Crystal & System & Theory & Remark & QCC C_Q for Zn-67 [MHz] \\
\hline
amorphous Ga-Zn mixed oxide with a molar Ga-to-Zn ratio of 1:5 & Zn atom (bonded to 4 O; 2.44 Å from the defect) at interstitial H (charge +1; as a hydroxyl; nearest metals Zn at 2.3 Å, Zn at 2.4 Å, Zn at 2.4 Å, Ga at 2.6 Å and Zn at 3.1 Å) & HSE06 on r2SCAN geometries & such values missed their lab check; a learned potential made the glass; includes a lasting rearrangement of the glass & -28.1 \\